Computed values

[unimolecular rate theory on ωB97M(2)//PBE0-D3(BJ)] gaseous SiH3N(C(CH3)(NCH3))(CH3), 10 Pa in 100 Pa of N2 (remark: the same calculation in ωB97M-V missed its lab check on main-group rates; faster routes may be missing): common logarithm of the upper bound to the total one-step unimolecular thermal decomposition rate in s⁻¹ at 100 °C = -20.2, common logarithm of the upper bound to the total one-step unimolecular thermal decomposition rate in s⁻¹ at 200 °C = -12.1, common logarithm of the upper bound to the total one-step unimolecular thermal decomposition rate in s⁻¹ at 300 °C = -6.8, common logarithm of the upper bound to the total one-step unimolecular thermal decomposition rate in s⁻¹ at 400 °C = -3.0, minimum possible temperature for the overall single-step unimolecular decomposition rate to reach 0.01 s⁻¹ = 435 °C
[unimolecular rate theory on PBE0-D3(BJ)] gaseous RuO2, 10 Pa in 100 Pa of N2 (remark: the same calculation in ωB97M-V missed its lab check on main-group rates; the fastest channel needs a change of spin, so may be far slower; spin-orbit coupling is treated only roughly): common logarithm of the upper bound to the total one-step unimolecular thermal decomposition rate in s⁻¹ at 100 °C = -58.2, common logarithm of the upper bound to the total one-step unimolecular thermal decomposition rate in s⁻¹ at 200 °C = -43.9, common logarithm of the upper bound to the total one-step unimolecular thermal decomposition rate in s⁻¹ at 300 °C = -34.6, common logarithm of the upper bound to the total one-step unimolecular thermal decomposition rate in s⁻¹ at 400 °C = -28.1
[unimolecular rate theory on ωB97M(2)//PBE0-D3(BJ)] gaseous NbI4, 10 Pa in 100 Pa of N2 (remark: the same calculation in ωB97M-V missed its lab check on main-group rates): common logarithm of the upper bound to the total one-step unimolecular thermal decomposition rate in s⁻¹ at 100 °C = -22.0, common logarithm of the upper bound to the total one-step unimolecular thermal decomposition rate in s⁻¹ at 200 °C = -14.3, common logarithm of the upper bound to the total one-step unimolecular thermal decomposition rate in s⁻¹ at 300 °C = -9.5, common logarithm of the upper bound to the total one-step unimolecular thermal decomposition rate in s⁻¹ at 400 °C = -6.2, minimum possible temperature for the overall single-step unimolecular decomposition rate to reach 0.01 s⁻¹ = 605 °C
[unimolecular rate theory on ωB97M(2)//PBE0-D3(BJ)] gaseous MoOCl2, 10 Pa in 100 Pa of N2 (remark: the same calculation in ωB97M-V missed its lab check on main-group rates): common logarithm of the upper bound to the total one-step unimolecular thermal decomposition rate in s⁻¹ at 100 °C = -45.6, common logarithm of the upper bound to the total one-step unimolecular thermal decomposition rate in s⁻¹ at 200 °C = -33.2, common logarithm of the upper bound to the total one-step unimolecular thermal decomposition rate in s⁻¹ at 300 °C = -25.3, common logarithm of the upper bound to the total one-step unimolecular thermal decomposition rate in s⁻¹ at 400 °C = -19.8
[unimolecular rate theory on ωB97M-V//PBE0-D3(BJ)] gaseous (CH3)3CNH2, 10 Pa in 100 Pa of N2 (remark: this method missed its lab check on main-group rates): common logarithm of the upper bound to the total one-step unimolecular thermal decomposition rate in s⁻¹ at 100 °C = -26.8, common logarithm of the upper bound to the total one-step unimolecular thermal decomposition rate in s⁻¹ at 200 °C = -18.0, common logarithm of the upper bound to the total one-step unimolecular thermal decomposition rate in s⁻¹ at 300 °C = -11.6, common logarithm of the upper bound to the total one-step unimolecular thermal decomposition rate in s⁻¹ at 400 °C = -7.0, minimum possible temperature for the overall single-step unimolecular decomposition rate to reach 0.01 s⁻¹ = 555 °C
[unimolecular rate theory on r2SCAN-D4//PBE0-D3(BJ)] gaseous chd, 10 Pa in 100 Pa of N2, chd: 1,3-cyclohexadiene (remark: the same calculation in ωB97M-V missed its lab check on main-group rates; faster routes may be missing): common logarithm of the upper bound to the total one-step unimolecular thermal decomposition rate in s⁻¹ at 100 °C = -23.2, common logarithm of the upper bound to the total one-step unimolecular thermal decomposition rate in s⁻¹ at 200 °C = -14.8, common logarithm of the upper bound to the total one-step unimolecular thermal decomposition rate in s⁻¹ at 300 °C = -9.3, common logarithm of the upper bound to the total one-step unimolecular thermal decomposition rate in s⁻¹ at 400 °C = -5.4, minimum possible temperature for the overall single-step unimolecular decomposition rate to reach 0.01 s⁻¹ = 520 °C
[unimolecular rate theory on ωB97M-V//PBE0-D3(BJ)] gaseous AlH2(MeCp), 10 Pa in 100 Pa of N2 (remark: this method missed its lab check on main-group rates): common logarithm of the upper bound to the total one-step unimolecular thermal decomposition rate in s⁻¹ at 100 °C = -15.3, common logarithm of the upper bound to the total one-step unimolecular thermal decomposition rate in s⁻¹ at 200 °C = -9.3, common logarithm of the upper bound to the total one-step unimolecular thermal decomposition rate in s⁻¹ at 300 °C = -5.3, common logarithm of the upper bound to the total one-step unimolecular thermal decomposition rate in s⁻¹ at 400 °C = -2.6, minimum possible temperature for the overall single-step unimolecular decomposition rate to reach 0.01 s⁻¹ = 425 °C
[unimolecular rate theory on ωB97M-V//PBE0-D3(BJ)] gaseous MoF4, 10 Pa in 100 Pa of N2 (remark: this method missed its lab check on main-group rates): common logarithm of the upper bound to the total one-step unimolecular thermal decomposition rate in s⁻¹ at 100 °C = -44.2, common logarithm of the upper bound to the total one-step unimolecular thermal decomposition rate in s⁻¹ at 200 °C = -31.4, common logarithm of the upper bound to the total one-step unimolecular thermal decomposition rate in s⁻¹ at 300 °C = -23.2, common logarithm of the upper bound to the total one-step unimolecular thermal decomposition rate in s⁻¹ at 400 °C = -17.6
[unimolecular rate theory on ωB97M-V//PBE0-D3(BJ)] gaseous CuO, 10 Pa in 100 Pa of N2 (remark: this method missed its lab check on main-group rates): common logarithm of the upper bound to the total one-step unimolecular thermal decomposition rate in s⁻¹ at 100 °C = -32.3, common logarithm of the upper bound to the total one-step unimolecular thermal decomposition rate in s⁻¹ at 200 °C = -24.0, common logarithm of the upper bound to the total one-step unimolecular thermal decomposition rate in s⁻¹ at 300 °C = -18.7, common logarithm of the upper bound to the total one-step unimolecular thermal decomposition rate in s⁻¹ at 400 °C = -14.9
[unimolecular rate theory on CCSD(T)//PBE0-D3(BJ)] gaseous NbF3, 10 Pa in 100 Pa of N2 (remark: the same calculation in ωB97M-V missed its lab check on main-group rates; a ground state's spin is unsure): common logarithm of the upper bound to the total one-step unimolecular thermal decomposition rate in s⁻¹ at 100 °C = -61.3, common logarithm of the upper bound to the total one-step unimolecular thermal decomposition rate in s⁻¹ at 200 °C = -45.6, common logarithm of the upper bound to the total one-step unimolecular thermal decomposition rate in s⁻¹ at 300 °C = -35.4, common logarithm of the upper bound to the total one-step unimolecular thermal decomposition rate in s⁻¹ at 400 °C = -28.3
[unimolecular rate theory on ωB97M-V//PBE0-D3(BJ)] gaseous Co(acac)3, 10 Pa in 100 Pa of N2, acac: acetylacetonate (remark: this method missed its lab check on main-group rates; the fastest channel needs a change of spin, so may be far slower): common logarithm of the upper bound to the total one-step unimolecular thermal decomposition rate in s⁻¹ at 100 °C = -1.6, common logarithm of the upper bound to the total one-step unimolecular thermal decomposition rate in s⁻¹ at 200 °C = 3.7, common logarithm of the upper bound to the total one-step unimolecular thermal decomposition rate in s⁻¹ at 300 °C = 6.5, common logarithm of the upper bound to the total one-step unimolecular thermal decomposition rate in s⁻¹ at 400 °C = 6.8, minimum possible temperature for the overall single-step unimolecular decomposition rate to reach 0.01 s⁻¹ = 95 °C
[unimolecular rate theory on ωB97M(2)//PBE0-D3(BJ)] gaseous RuCl4, 10 Pa in 100 Pa of N2 (remark: the same calculation in ωB97M-V missed its lab check on main-group rates; the fastest channel needs a change of spin, so may be far slower; a ground state's spin is unsure): common logarithm of the upper bound to the total one-step unimolecular thermal decomposition rate in s⁻¹ at 100 °C = -20.1, common logarithm of the upper bound to the total one-step unimolecular thermal decomposition rate in s⁻¹ at 200 °C = -12.5, common logarithm of the upper bound to the total one-step unimolecular thermal decomposition rate in s⁻¹ at 300 °C = -8.1, common logarithm of the upper bound to the total one-step unimolecular thermal decomposition rate in s⁻¹ at 400 °C = -5.0, minimum possible temperature for the overall single-step unimolecular decomposition rate to reach 0.01 s⁻¹ = 550 °C
[unimolecular rate theory on ωB97M-V//PBE0-D3(BJ)] gaseous Ni(Me-amd)2, 10 Pa in 100 Pa of N2, Me-amd: N,N'-dimethylacetamidinate (remark: this method missed its lab check on main-group rates; the fastest channel needs a change of spin, so may be far slower): common logarithm of the upper bound to the total one-step unimolecular thermal decomposition rate in s⁻¹ at 100 °C = -15.3, common logarithm of the upper bound to the total one-step unimolecular thermal decomposition rate in s⁻¹ at 200 °C = -7.4, common logarithm of the upper bound to the total one-step unimolecular thermal decomposition rate in s⁻¹ at 300 °C = -2.3, common logarithm of the upper bound to the total one-step unimolecular thermal decomposition rate in s⁻¹ at 400 °C = 1.3, minimum possible temperature for the overall single-step unimolecular decomposition rate to reach 0.01 s⁻¹ = 305 °C
[unimolecular rate theory on ωB97M(2)//PBE0-D3(BJ)] gaseous CH2NH, 10 Pa in 100 Pa of N2 (remark: the same calculation in ωB97M-V missed its lab check on main-group rates): common logarithm of the upper bound to the total one-step unimolecular thermal decomposition rate in s⁻¹ at 100 °C = -38.3, common logarithm of the upper bound to the total one-step unimolecular thermal decomposition rate in s⁻¹ at 200 °C = -27.6, common logarithm of the upper bound to the total one-step unimolecular thermal decomposition rate in s⁻¹ at 300 °C = -20.6, common logarithm of the upper bound to the total one-step unimolecular thermal decomposition rate in s⁻¹ at 400 °C = -15.7
[unimolecular rate theory on PBE0-D3(BJ)] gaseous RuOF2, 10 Pa in 100 Pa of N2 (remark: the same calculation in ωB97M-V missed its lab check on main-group rates; the fastest channel needs a change of spin, so may be far slower; a ground state's spin is unsure; spin-orbit coupling is treated only roughly): common logarithm of the upper bound to the total one-step unimolecular thermal decomposition rate in s⁻¹ at 100 °C = -40.2, common logarithm of the upper bound to the total one-step unimolecular thermal decomposition rate in s⁻¹ at 200 °C = -29.1, common logarithm of the upper bound to the total one-step unimolecular thermal decomposition rate in s⁻¹ at 300 °C = -21.9, common logarithm of the upper bound to the total one-step unimolecular thermal decomposition rate in s⁻¹ at 400 °C = -16.9
[unimolecular rate theory on PBE0-D3(BJ)] gaseous Al(acac)Cl2, 10 Pa in 100 Pa of N2, acac: acetylacetonate (remark: the same calculation in ωB97M-V missed its lab check on main-group rates; faster routes may be missing): common logarithm of the upper bound to the total one-step unimolecular thermal decomposition rate in s⁻¹ at 100 °C = -29.7, common logarithm of the upper bound to the total one-step unimolecular thermal decomposition rate in s⁻¹ at 200 °C = -18.9, common logarithm of the upper bound to the total one-step unimolecular thermal decomposition rate in s⁻¹ at 300 °C = -12.0, common logarithm of the upper bound to the total one-step unimolecular thermal decomposition rate in s⁻¹ at 400 °C = -7.9, minimum possible temperature for the overall single-step unimolecular decomposition rate to reach 0.01 s⁻¹ = 640 °C
[unimolecular rate theory on r2SCAN-D4//PBE0-D3(BJ)] gaseous Ru(CH2CHCH2)2(cod), 10 Pa in 100 Pa of N2, cod: 1,5-cyclooctadiene (remark: the same calculation in ωB97M-V missed its lab check on main-group rates; faster routes may be missing): common logarithm of the upper bound to the total one-step unimolecular thermal decomposition rate in s⁻¹ at 100 °C = -9.0, common logarithm of the upper bound to the total one-step unimolecular thermal decomposition rate in s⁻¹ at 200 °C = -2.5, common logarithm of the upper bound to the total one-step unimolecular thermal decomposition rate in s⁻¹ at 300 °C = 1.7, common logarithm of the upper bound to the total one-step unimolecular thermal decomposition rate in s⁻¹ at 400 °C = 4.6, minimum possible temperature for the overall single-step unimolecular decomposition rate to reach 0.01 s⁻¹ = 210 °C
[unimolecular rate theory on CCSD(T)//PBE0-D3(BJ)] gaseous Ru(CH2CHCHCH2)(PhEt), 10 Pa in 100 Pa of N2, PhEt: ethylbenzene (remark: the same calculation in ωB97M-V missed its lab check on main-group rates): common logarithm of the upper bound to the total one-step unimolecular thermal decomposition rate in s⁻¹ at 100 °C = -27.2, common logarithm of the upper bound to the total one-step unimolecular thermal decomposition rate in s⁻¹ at 200 °C = -17.3, common logarithm of the upper bound to the total one-step unimolecular thermal decomposition rate in s⁻¹ at 300 °C = -10.8, common logarithm of the upper bound to the total one-step unimolecular thermal decomposition rate in s⁻¹ at 400 °C = -6.3, minimum possible temperature for the overall single-step unimolecular decomposition rate to reach 0.01 s⁻¹ = 530 °C
[unimolecular rate theory on ωB97M(2)//PBE0-D3(BJ)] gaseous O2, 10 Pa in 100 Pa of N2 (remark: the same calculation in ωB97M-V missed its lab check on main-group rates): common logarithm of the upper bound to the total one-step unimolecular thermal decomposition rate in s⁻¹ at 100 °C = -62.6, common logarithm of the upper bound to the total one-step unimolecular thermal decomposition rate in s⁻¹ at 200 °C = -47.9, common logarithm of the upper bound to the total one-step unimolecular thermal decomposition rate in s⁻¹ at 300 °C = -38.4, common logarithm of the upper bound to the total one-step unimolecular thermal decomposition rate in s⁻¹ at 400 °C = -31.7
[unimolecular rate theory on r2SCAN-D4//PBE0-D3(BJ)] gaseous CH3CHCHC(CH3)O, 10 Pa in 100 Pa of N2 (remark: the same calculation in ωB97M-V missed its lab check on main-group rates; faster routes may be missing): common logarithm of the upper bound to the total one-step unimolecular thermal decomposition rate in s⁻¹ at 100 °C = -24.5, common logarithm of the upper bound to the total one-step unimolecular thermal decomposition rate in s⁻¹ at 200 °C = -15.2, common logarithm of the upper bound to the total one-step unimolecular thermal decomposition rate in s⁻¹ at 300 °C = -9.2, common logarithm of the upper bound to the total one-step unimolecular thermal decomposition rate in s⁻¹ at 400 °C = -5.0, minimum possible temperature for the overall single-step unimolecular decomposition rate to reach 0.01 s⁻¹ = 495 °C
[unimolecular rate theory on CCSD(T)//PBE0-D3(BJ)] gaseous Ru(Me-amd)2(CO)2, 10 Pa in 100 Pa of N2, Me-amd: N,N'-dimethylacetamidinate (remark: the same calculation in ωB97M-V missed its lab check on main-group rates): common logarithm of the upper bound to the total one-step unimolecular thermal decomposition rate in s⁻¹ at 100 °C = -5.1, common logarithm of the upper bound to the total one-step unimolecular thermal decomposition rate in s⁻¹ at 200 °C = 0.0, common logarithm of the upper bound to the total one-step unimolecular thermal decomposition rate in s⁻¹ at 300 °C = 3.3, common logarithm of the upper bound to the total one-step unimolecular thermal decomposition rate in s⁻¹ at 400 °C = 5.6, minimum possible temperature for the overall single-step unimolecular decomposition rate to reach 0.01 s⁻¹ = 155 °C
[unimolecular rate theory on CCSD(T)//PBE0-D3(BJ)] gaseous CH3C(CH3)2CH3, 10 Pa in 100 Pa of N2 (remark: the same calculation in ωB97M-V missed its lab check on main-group rates): common logarithm of the upper bound to the total one-step unimolecular thermal decomposition rate in s⁻¹ at 100 °C = -30.5, common logarithm of the upper bound to the total one-step unimolecular thermal decomposition rate in s⁻¹ at 200 °C = -19.7, common logarithm of the upper bound to the total one-step unimolecular thermal decomposition rate in s⁻¹ at 300 °C = -12.7, common logarithm of the upper bound to the total one-step unimolecular thermal decomposition rate in s⁻¹ at 400 °C = -7.7, minimum possible temperature for the overall single-step unimolecular decomposition rate to reach 0.01 s⁻¹ = 575 °C
[unimolecular rate theory on PBE0-D3(BJ)] gaseous CF3C(O)CCOH, 10 Pa in 100 Pa of N2 (remark: the same calculation in ωB97M-V missed its lab check on main-group rates; faster routes may be missing): common logarithm of the upper bound to the total one-step unimolecular thermal decomposition rate in s⁻¹ at 100 °C = -19.1, common logarithm of the upper bound to the total one-step unimolecular thermal decomposition rate in s⁻¹ at 200 °C = -11.0, common logarithm of the upper bound to the total one-step unimolecular thermal decomposition rate in s⁻¹ at 300 °C = -5.7, common logarithm of the upper bound to the total one-step unimolecular thermal decomposition rate in s⁻¹ at 400 °C = -2.1, minimum possible temperature for the overall single-step unimolecular decomposition rate to reach 0.01 s⁻¹ = 405 °C
[unimolecular rate theory on PBE0-D3(BJ)] gaseous BH2OCH(CH2N(CH3)2)(CH3), 10 Pa in 100 Pa of N2 (remark: the same calculation in ωB97M-V missed its lab check on main-group rates; faster routes may be missing): common logarithm of the upper bound to the total one-step unimolecular thermal decomposition rate in s⁻¹ at 100 °C = -18.6, common logarithm of the upper bound to the total one-step unimolecular thermal decomposition rate in s⁻¹ at 200 °C = -10.5, common logarithm of the upper bound to the total one-step unimolecular thermal decomposition rate in s⁻¹ at 300 °C = -5.1, common logarithm of the upper bound to the total one-step unimolecular thermal decomposition rate in s⁻¹ at 400 °C = -1.4, minimum possible temperature for the overall single-step unimolecular decomposition rate to reach 0.01 s⁻¹ = 380 °C
[unimolecular rate theory on ωB97M-V//PBE0-D3(BJ)] gaseous WCl5, 10 Pa in 100 Pa of N2 (remark: this method missed its lab check on main-group rates; spin-orbit coupling is treated only roughly): common logarithm of the upper bound to the total one-step unimolecular thermal decomposition rate in s⁻¹ at 100 °C = -18.8, common logarithm of the upper bound to the total one-step unimolecular thermal decomposition rate in s⁻¹ at 200 °C = -11.3, common logarithm of the upper bound to the total one-step unimolecular thermal decomposition rate in s⁻¹ at 300 °C = -6.5, common logarithm of the upper bound to the total one-step unimolecular thermal decomposition rate in s⁻¹ at 400 °C = -3.3, minimum possible temperature for the overall single-step unimolecular decomposition rate to reach 0.01 s⁻¹ = 460 °C
[unimolecular rate theory on ωB97M-V//PBE0-D3(BJ)] gaseous cyclo[CH(SiCl3)CHCHCHCH], 10 Pa in 100 Pa of N2 (remark: this method missed its lab check on main-group rates; faster routes may be missing): common logarithm of the upper bound to the total one-step unimolecular thermal decomposition rate in s⁻¹ at 100 °C = -24.8, common logarithm of the upper bound to the total one-step unimolecular thermal decomposition rate in s⁻¹ at 200 °C = -15.4, common logarithm of the upper bound to the total one-step unimolecular thermal decomposition rate in s⁻¹ at 300 °C = -9.2, common logarithm of the upper bound to the total one-step unimolecular thermal decomposition rate in s⁻¹ at 400 °C = -4.9, minimum possible temperature for the overall single-step unimolecular decomposition rate to reach 0.01 s⁻¹ = 490 °C
[unimolecular rate theory on PBE0-D3(BJ)] gaseous MoF3, 10 Pa in 100 Pa of N2 (remark: the same calculation in ωB97M-V missed its lab check on main-group rates): common logarithm of the upper bound to the total one-step unimolecular thermal decomposition rate in s⁻¹ at 100 °C = -57.7, common logarithm of the upper bound to the total one-step unimolecular thermal decomposition rate in s⁻¹ at 200 °C = -42.7, common logarithm of the upper bound to the total one-step unimolecular thermal decomposition rate in s⁻¹ at 300 °C = -33.0, common logarithm of the upper bound to the total one-step unimolecular thermal decomposition rate in s⁻¹ at 400 °C = -26.3
[unimolecular rate theory on PBE0-D3(BJ)] gaseous AlClF2, 10 Pa in 100 Pa of N2 (remark: the same calculation in ωB97M-V missed its lab check on main-group rates): common logarithm of the upper bound to the total one-step unimolecular thermal decomposition rate in s⁻¹ at 100 °C = -51.7, common logarithm of the upper bound to the total one-step unimolecular thermal decomposition rate in s⁻¹ at 200 °C = -38.1, common logarithm of the upper bound to the total one-step unimolecular thermal decomposition rate in s⁻¹ at 300 °C = -29.3, common logarithm of the upper bound to the total one-step unimolecular thermal decomposition rate in s⁻¹ at 400 °C = -23.1
[unimolecular rate theory on ωB97M(2)//PBE0-D3(BJ)] gaseous TaBr5, 10 Pa in 100 Pa of N2 (remark: the same calculation in ωB97M-V missed its lab check on main-group rates): common logarithm of the upper bound to the total one-step unimolecular thermal decomposition rate in s⁻¹ at 100 °C = -21.3, common logarithm of the upper bound to the total one-step unimolecular thermal decomposition rate in s⁻¹ at 200 °C = -13.2, common logarithm of the upper bound to the total one-step unimolecular thermal decomposition rate in s⁻¹ at 300 °C = -8.0, common logarithm of the upper bound to the total one-step unimolecular thermal decomposition rate in s⁻¹ at 400 °C = -4.5, minimum possible temperature for the overall single-step unimolecular decomposition rate to reach 0.01 s⁻¹ = 505 °C
[unimolecular rate theory on ωB97M-V//PBE0-D3(BJ)] gaseous Ti(C6H6)2, 10 Pa in 100 Pa of N2 (remark: this method missed its lab check on main-group rates; the fastest channel needs a change of spin, so may be far slower; unsure, as CCSD(T) disagrees; a ground state's spin is unsure): common logarithm of the upper bound to the total one-step unimolecular thermal decomposition rate in s⁻¹ at 100 °C = -19.1, common logarithm of the upper bound to the total one-step unimolecular thermal decomposition rate in s⁻¹ at 200 °C = -10.7, common logarithm of the upper bound to the total one-step unimolecular thermal decomposition rate in s⁻¹ at 300 °C = -5.3, common logarithm of the upper bound to the total one-step unimolecular thermal decomposition rate in s⁻¹ at 400 °C = -1.5, minimum possible temperature for the overall single-step unimolecular decomposition rate to reach 0.01 s⁻¹ = 385 °C
[unimolecular rate theory on PBE0-D3(BJ)] gaseous MoF6, 10 Pa in 100 Pa of N2 (remark: the same calculation in ωB97M-V missed its lab check on main-group rates): common logarithm of the upper bound to the total one-step unimolecular thermal decomposition rate in s⁻¹ at 100 °C = -30.3, common logarithm of the upper bound to the total one-step unimolecular thermal decomposition rate in s⁻¹ at 200 °C = -20.0, common logarithm of the upper bound to the total one-step unimolecular thermal decomposition rate in s⁻¹ at 300 °C = -13.2, common logarithm of the upper bound to the total one-step unimolecular thermal decomposition rate in s⁻¹ at 400 °C = -8.6, minimum possible temperature for the overall single-step unimolecular decomposition rate to reach 0.01 s⁻¹ = 650 °C
[unimolecular rate theory on CCSD(T)//PBE0-D3(BJ)] gaseous RuOF4, 10 Pa in 100 Pa of N2 (remark: the same calculation in ωB97M-V missed its lab check on main-group rates): common logarithm of the upper bound to the total one-step unimolecular thermal decomposition rate in s⁻¹ at 100 °C = -21.9, common logarithm of the upper bound to the total one-step unimolecular thermal decomposition rate in s⁻¹ at 200 °C = -14.0, common logarithm of the upper bound to the total one-step unimolecular thermal decomposition rate in s⁻¹ at 300 °C = -9.0, common logarithm of the upper bound to the total one-step unimolecular thermal decomposition rate in s⁻¹ at 400 °C = -5.7, minimum possible temperature for the overall single-step unimolecular decomposition rate to reach 0.01 s⁻¹ = 565 °C